First-principles data

We ran DFT (PBEsol) on In3Ga (Pm-3m) and found that its compression modulus is 49 GPa. We ran DFT (PBEsol) on Al$_4$ZnGa (P4/mmm, No. 123) and found that its compression modulus is 78 GPa. When Sb2Te2SeS (P-1) is calculated with DFT (r2SCAN) (remark: doubtful: this method may have relaxed the cell to another structure than the given one), the compression modulus is 11 GPa. We ran PET-OMat-S (machine-learned potential) on Ag$_4$Br$_3$I (I-42m, No. 121) and found that its compression modulus is 27 GPa. We ran DFT (PBEsol) on LaPdGeC (P4/nmm, No. 129) and found that its compression modulus is 120 GPa. When Cu$_5$ZnAl$_2$ (Cmmm, No. 65) is calculated with SevenNet-l3i5 (machine-learned potential) (remark: doubtful: it relaxed to a cell whose proportions differ from the given one's by over 8%), the compression modulus is 125 GPa. We ran MACE-MPA-0 (machine-learned potential) on MoPt$_2$Al (P4/mmm, No. 123) and found that its compression modulus is 226 GPa. When Pb7SnS8 (P4/mmm) is calculated with DFT (PBEsol), the compression modulus is 60 GPa. When MoNb$_6$Pd (I4/mmm, No. 139) is calculated with DFT (PBEsol), the compression modulus is 203 GPa. When Ga$_3$Al$_5$As$_4$Bi$_4$ (R3m, No. 160) is calculated with PET-OMAD-S (machine-learned potential), the compression modulus is 50 GPa. When AlBN2 (Pmc21) is calculated with DFT (r2SCAN), the compression modulus is 275 GPa. When LaMgAg$_2$In$_2$ (P-3m1, No. 164) is calculated with hybrid DFT (HSE06), the compression modulus is 60 GPa. We ran PET-OMat-S (machine-learned potential) on Ti$_4$C$_2$SbTe (P-6m2, No. 187) and found that its compression modulus is 135 GPa. When Co3IrGe4 (Pm) is calculated with PET-OMat-S (machine-learned potential) (remark: doubtful: it relaxed to a cell whose proportions differ from the given one's by over 8%), the compression modulus is 154 GPa. We ran DFT (PBEsol) on Zn$_2$AlNO$_2$ (Cmc2$_1$, No. 36) and found that its compression modulus is 158 GPa. We ran rigid-ion Morse (force field) on Sc2GeO5 (Cmc21) (remark: doubtful: the cell is unstable against strain in DFT) and found that its compression modulus is 162 GPa. When Ta$_2$Mn (I4/mcm, No. 140) is calculated with MACE-MPA-0 (machine-learned potential), the compression modulus is 263 GPa. When Ba2SeH2 (I4/mmm) is calculated with MACE-MPA-0 (machine-learned potential), the compression modulus is 37 GPa. We ran DFT (PBEsol) on InAl$_2$P$_2$As (Imm2, No. 44) and found that its compression modulus is 75 GPa. We ran PET-MAD-S 1.6 (machine-learned potential) on Ga$_2$Al$_2$PBi$_3$ (P3m1, No. 156) and found that its compression modulus is 49 GPa. We ran DFT (PBEsol) on Sc$_4$MgAg (P4/mmm, No. 123) and found that its compression modulus is 59 GPa. When RbCuTe (P6$_3$/mmc, No. 194) is calculated with DFT (PBEsol), the compression modulus is 33 GPa. We ran PET-OMat-S (machine-learned potential) on RbYO$_2$ (P6$_3$/mmc, No. 194) and found that its compression modulus is 77 GPa. We ran DFT (PBEsol) on In$_3$TiRh$_4$ (P4/mmm, No. 123) and found that its compression modulus is 185 GPa.